DFT results

## defect chalcopyrite cadmium gallium selenide (I-4, tetragonal), -1% (110) biaxial strain
PBEsol results
hole mass (harmonic mean over directions): 0.270 m_e
energy relative to the unstrained cell: 1.373 meV/atom
mean in-plane stress, positive in tension: -0.761 GPa